When phenakite (beryllium orthosilicate) (temperature: 300) is calculated with Boltzmann equation in the hybrid HSE06, the average κL at room temperature (HSE06, BTE) is 60.98 W/(m·K), the lowest directional lattice thermal conductivity at room temperature from the Boltzmann transport equation with HSE06 is 51.09 W/(m·K), the ratio of maximum to minimum directional lattice thermal conductivity at room temperature from the Boltzmann transport equation with HSE06 is 1.58 and the average phonon broadening relative to mode frequency at room temperature from the BTE with the HSE06 hybrid functional is 0.31 %. We ran DFT-HSE06 on huntite-type gadolinium gallium borate and found that its theoretical band gap Eg is 6.69 eV. We ran DFT-r2SCAN on InCdAgSe3 (#20) and found that its density ρ is 5.59 g/cm³, its decomposition energy (negative if stable) is 2 meV/atom and its E_coh per atom is 2.93 eV/atom. When Ag5Te3 (#140) is calculated with r2SCAN+rVV10, the density ρ is 7.86 g/cm³, the decomposition energy (negative if stable) is 64 meV/atom, the E_coh per atom is 2.93 eV/atom and the D(EF) is 0.15 per eV per atom. Measurements on Ag5Te3 (stuetzite, P6/mmm) find a density of 8 g/cm³. When the (102) surface of MgGa2SiAs4 (I-42m) is calculated with DFT-r2SCAN, the surface formation energy is 0.71 J/m2. When Si2Te (#13) is calculated with HSE06+D3, the net magnetic moment μ is 0.00 Bohr magnetons per atom. We ran r2SCAN+D4 on a (100)-oriented surface of GeSiSe3 (#14) and found that its ionisation energy is 5.53 eV. When Co2La2Br (#187) (double counting: fixed, kelvin: 600, wavelength: 555) is calculated with r2SCAN+DMFT at 600 K with no U on the anions and a fixed double counting, the band gap in the paramagnetic state (DMFT optics) is 0.0 eV, the reflectance at a wavelength of 555 nm from dynamical mean-field theory is 47 %, the absorption coefficient at a wavelength of 555 nm from dynamical mean-field theory is 55.9 per μm, the DMFT solar absorptance of a flat metal surface is 48 % and the T_vis of a 10 nm metal film from DMFT is 30 %. When Cu11V6O26 (P-1) is calculated with PBEsol+U, on the structure from r2SCAN+U, the electronic dielectric constant is 5.74. We ran r2SCAN+U on Mg30CuCaO32 (#123) and found that its density ρ is 3.69 g/cm³ and its decomposition energy (negative if stable) is 20 meV/atom. When Pd5RbSb3 (#63) is calculated with DFT-r2SCAN, the atomic volume is 21.8 Å³/atom. When InVTi2 (#63) is calculated with DFT-r2SCAN, the formation energy from the elements is -0.17 eV/atom. When KTeCl5 (#9) is calculated with DFT-HSE06, the theoretical minimum direct band gap is 3.66 eV and the theoretical band gap including spin-orbit coupling is 3.57 eV. We ran r2SCAN+DMFT at 600 K with no U on the anions on Ti4N5 (#87) and found that its T_vis of a 10 nm metal film from DMFT is 43 %, its flat-surface solar absorptivity calculated by DMFT is 63.1 %, its reflectance at a wavelength of 5000 nm from dynamical mean-field theory is 92 % and its band gap in the paramagnetic state (DMFT optics) is 0.0 eV. We ran DD-RSH-CAM with spin-orbit coupling on wurtz-stannite CdCu2SiSe4 and found that its theoretical band gap Eg is 2.10 eV. We ran r2SCAN+U on Ni3MgB4O10 (#1) and found that its net magnetic moment μ is 0.00 Bohr magnetons per atom. When BeCdS2 (#33) is calculated with DFT-HSE06, the theoretical minimum direct band gap is 3.63 eV. We ran DFT-HSE06 on InHgCuTe3 (#8) and found that its atomic volume is 32.1 Å³/atom. When Li4FeSbO6 (C2) is calculated with r2SCAN+U, the atomic volume is 9.3 Å³/atom. When Li3SbO4 (lithium orthoantimonate) (#13) is calculated with DFT-r2SCAN, the lattice thermal conductivity along the most conductive direction at room temperature (BTE, r2SCAN) is 5.31 W/(m·K). When La2OC2N4 (#15) is calculated with DFT-HSE06, the net magnetic moment μ is 0.00 Bohr magnetons per atom. When a (100)-oriented surface of Mn (elemental manganese) (#229) is calculated with DFT-r2SCAN, the E_vac − EF is 3.51 eV. In experiments on Mn (I-43m), the work function is 4.14 eV (contact potential). When beta-iron disilicide (temperature: 600, doping: 19) is calculated with scattering in proportion to the density of states in r2SCAN with spin-orbit coupling, the thermopower at n = 10¹⁹ cm⁻³ and T = 600 K with a scattering rate proportional to the density of states is -587 μV/K and the Seebeck coefficient α at nh = 10¹⁹ cm⁻³ and T = 600 K with relaxation time τ ∝ 1/DOS is 258 μV/K. We ran MPB, on r2SCAN with the gap of HSE06 on InAgGeSe4 (#82) and found that its minimum center-to-center spacing of two waveguides at a wavelength of 1310 nm is 1150 nm.